DFT results

Q: What does rev-vdW-DF2 give for an ordered monolayer of the thiol C6H6S (R-SH → RS* + H*, R = phenyl, H* on a surface anion) on bare β-Ga2O3(010) (2.91 molecules per nm², 2 per cell)?
A: The ⟨N_bonds⟩ (molecule–surface) is 1.5 per molecule and the mean molecule–substrate sulfur–gallium bond distance is 2.35 Å.

Task: estimate the rev-vdW-DF2 result for an ordered monolayer of the thiol C6HF5S (R-SH → RS* + H*, R = pentafluorophenyl, H* on a surface anion) on bare anatase TiO2(101) (2.58 molecules per nm², 1 per cell).
Answer: ⟨N_bonds⟩ (molecule–surface) 2 per molecule, adsorbate sulfur to surface titanium bond length 2.45 Å and adsorbate fluorine to surface titanium bond length 2.52 Å

Q: What does rev-vdW-DF2 give for an ordered monolayer of the thiol C7H8S (R-SH → RS* + ½ H2, R = benzyl) on Cu(100) (clean surface) (3.94 molecules per nm², 2 per cell) (remark: without the metal adatoms that real thiolates bind)?
A: The ⟨N_bonds⟩ (molecule–surface) is 4 per molecule and the mean molecule–substrate sulfur–copper bond distance is 2.36 Å.

Q: What does rev-vdW-DF2 give for an ordered monolayer of the thiol C7H8S (R-SH → RS* + ½ H2, R = benzyl) on Mo(110) (clean surface) (3.58 molecules per nm², 1 per cell)?
A: The ⟨N_bonds⟩ (molecule–surface) is 4 per molecule and the mean molecule–substrate sulfur–molybdenum bond distance is 2.56 Å.

Task: estimate the rev-vdW-DF2 result for an ordered monolayer of the thiol C6HF5S (R-SH → RS* + H*, R = pentafluorophenyl, H* on a surface anion) on clean (-111) surface of monoclinic HfO2 (3.44 molecules per nm², 3 per cell) (remark: protons moved, so the layer isn't quite the equation's product).
Answer: ⟨N_bonds⟩ (molecule–surface) 2 per molecule

Task: estimate the rev-vdW-DF2 result for an ordered monolayer of the phosphonic acid C6H2F5O3P (R-PO(OH)2 → RPO3H* + ½ H2, R = pentafluorophenyl) on uncoated NiAl(110) substrate (2.89 molecules per nm², 1 per cell).
Answer: ⟨N_bonds⟩ (molecule–surface) 2 per molecule and mean molecule–substrate oxygen–aluminum bond distance 1.90 Å

Q: What does rev-vdW-DF2 give for an ordered monolayer of the amine C6H7N (R-NH2 → RNH2*, R = phenyl) on Pd(111) (clean surface) (3.81 molecules per nm², 2 per cell) (remark: r2SCAN+rVV10's magnetism here may be an artefact)?
A: The ⟨N_bonds⟩ (molecule–surface) is 1 per molecule and the mean molecule–substrate nitrogen–palladium bond distance is 2.21 Å.

Task: estimate the rev-vdW-DF2 result for an ordered monolayer of the thiol C2H6S (R-SH → RS* + ½ H2, R = ethyl) on bare Rh(111) (4.02 molecules per nm², 1 per cell).
Answer: ⟨N_bonds⟩ (molecule–surface) 3 per molecule and mean molecule–substrate sulfur–rhodium bond distance 2.50 Å

Q: What does rev-vdW-DF2 give for an ordered monolayer of the sulfonic acid C6H6O3S (R-SO3H → RSO3* + H*, R = phenyl, H* on a surface anion) on bare hexagonal La2O3(0001) (3.74 molecules per nm², 2 per cell) (remark: includes a rearrangement of the surface)?
A: The ⟨N_bonds⟩ (molecule–surface) is 4 per molecule and the mean molecule–substrate oxygen–lanthanum bond distance is 2.84 Å.

Task: estimate the rev-vdW-DF2 result for an ordered monolayer of the carboxylic acid C13H10O2 (R-COOH → RCOO* + H*, R = biphenyl-4-yl, H* on a surface anion) on uncoated AlN(10-10) substrate (4.32 molecules per nm², 2 per cell).
Answer: ⟨N_bonds⟩ (molecule–surface) 1.5 per molecule and mean molecule–substrate oxygen–aluminum bond distance 1.84 Å

Task: estimate the rev-vdW-DF2 result for an ordered monolayer of the thiol C7H8S (R-SH → RS* + ½ H2, R = benzyl) on Pt(111) (clean surface) (5 molecules per nm², 2 per cell).
Answer: ⟨N_bonds⟩ (molecule–surface) 2 per molecule and mean molecule–substrate sulfur–platinum bond distance 2.33 Å

Task: estimate the rev-vdW-DF2 result for an ordered monolayer of the sulfonic acid C6H6O3S (R-SO3H → RSO3* + ½ H2, R = phenyl) on bare Ta(110) (5.21 molecules per nm², 2 per cell) (remark: a packing with broken molecules is lower, so the layer may not last).
Answer: ⟨N_bonds⟩ (molecule–surface) 3 per molecule and mean molecule–substrate oxygen–tantalum bond distance 2.31 Å